{"compound": "alpha-quartz SiO2", "space_group": "P3221", "system": "vacancy of O next to interstitial H, charge 0, spin 1/2, about C1 symmetry, nucleus: O with 2 Si at 1.61 to 1.62 Å, 3.36 Å from the atom with the most spin", "method": "HSE06", "remark": "this charge is never the stable one", "¹⁷O isotropic hyperfine coupling constant [MHz]": -12.0, "¹⁷O anisotropic HFCC A_aniso (A∥ = A_iso + 2A_aniso) [MHz]": -2.00, "quadrupolar coupling constant χ of oxygen-17 [MHz]": -5.40, "EFG asymmetry parameter η": 0.20, "N↑ − N↓ in the atom's Voronoi cell [electrons]": 0.027, "site-projected net spin of s character (PAW sphere) [electrons]": 0.001}
{"compound": "baddeleyite-type hafnia", "system": "B_i defect, charge +2, spin 1/2, about C1 symmetry, nucleus: O with 4 Hf at 2.08 to 2.27 Å, 2.43 Å from the atom with the most spin", "method": "PBEsol on HSE06 geometries", "remark": "this charge is never the stable one", "¹⁷O isotropic hyperfine coupling constant [MHz]": -27.9, "¹⁷O anisotropic HFCC A_aniso (A∥ = A_iso + 2A_aniso) [MHz]": -7.24, "quadrupolar coupling constant χ of oxygen-17 [MHz]": -1.20, "N↑ − N↓ in the atom's Voronoi cell [electrons]": 0.061}